compound, symmetry, case, method, remark, result
ZrV2Te6, -, "phosphorus on the tellurium site (next to 2 V and 1 Zr) in a sheet, 1 in every 18 substituted", DFT (r2SCAN), doubtful, spin polarisation of the electronic states near the Fermi level 50.31 %; total spin moment per cell 7.023 μ_B
TiTa2W2Mo4(001) surface, C2/m, 13.4 Å thin film, vdW-DF3-opt2, -, work function Φ 4.83 eV
Ga7AlN6P2, Pm, "neutral aluminum-on-gallium antisite (site 5 of 5), supercell size: 32 atoms, reference: pure elements", PBEsol+D3, doubtful: it includes the strain energy of another functional's geometry, defect formation energy -1.36 eV
N5S5Cl, C2/c, "selenium on the chlorine site, 1 in every 4 substituted", HSE06+D3(BJ), -, calculated largest gap near E_F 1.124 eV; calculated highest occupied to lowest unoccupied eigenvalue gap 1.124 eV; total spin moment per cell 1 μ_B; largest atomic spin magnetic moment 0.488 μ_B
SrMgNiGa, R3m, "La substituting for Sr, 1 in 8", r2SCAN+SOC, doubtful: it includes the strain energy of another functional's geometry, ΔE_sub -0.19 eV
BaCu6As2, P4/mmm, "germanium on the arsenic site, 12.5% Ge-doped", MS-B86bl, -, electronic DOS in a window of about ±0.4 eV centered on the Fermi energy 0.312 states/eV per atom
Pd5Ag4, I4/mmm, -, HSEsol, -, electronic DOS in a window of about ±0.2 eV centered on the Fermi energy 0.367 states/eV per atom
CrCoP, Pnma, "(010) surface, 7.0 Å film", DFT (PBEsol), -, calculated energy band gap 0.00 eV